DFT results

formula, space group, system, functional, remark, result, experiment
defect chalcopyrite HgAl2Se4, -, -3% biaxial strain in the (110) plane, DFT (PBEsol), -, frequency of the lowest Γ-point optical mode (negative values denote imaginary frequencies) 47.48 1/cm, -
Sn2Pb3CGe4, R3m, -, DFT (PBEsol), -, density of electronic states g(E) within roughly 0.2 eV on either side of the Fermi level 0.184 states/eV per atom, -
InGa2Al2P5, "Imm2, No. 44", -3.6% biaxial strain in the (010) plane, DFT-LDA, -, lattice parameter a 3.747 Å; b 3.995 Å; c-axis lattice parameter 26.54 Å; density ρ 3.872 g cm⁻³; average nearest-neighbour interatomic distance 2.322 Å; distance from aluminum to the closest atom in its first coordination shell 2.308 Å, -
Ta3VO8, "P2/m, No. 10", -2% biaxial strain in the (001) plane, DFT (PBE), -, lattice parameter a 4.737 Å; b 2.940 Å; c-axis lattice parameter 9.931 Å; density ρ 8.666 g cm⁻³; average nearest-neighbour interatomic distance 1.987 Å; distance from tantalum to the closest atom in its first coordination shell 1.913 Å, -
Dy2IrNi, "Fm-3m, No. 225", +1% uniaxial strain along [001], PET-OMat-S (machine-learned potential), -, elastic strain energy 0.660 meV per atom; stress along the uniaxial loading direction (positive for tension) 1.072 GPa, -
ordered Ti0.5Zr0.5S2, "P-3m1, No. 164", -, DFT (PBE), doubtful: it includes the strain energy of another functional's geometry, E_form -1.46 eV atom⁻¹, -
delta′-niobium(III) nitride, -, +0.8% uniaxial strain along [1-100], DFT (PBEsol), -, computed energy band gap 0.00 eV, "unstrained NbN (δ, cubic, Fm-3m): band gap 0 eV (a metal, no gap)"
Ca3Ag3PAs2, "P-6, No. 174", -, MACE-MPA-0 (machine-learned potential), -, elastic stiffness c44 36.72 GPa; VRH Poisson's ratio 0.255; isotropic aggregate VP 4.531 km s⁻¹; transverse acoustic velocity vT in polycrystalline form 2.598 km s⁻¹; elastic Debye temperature θD 309.6 K, -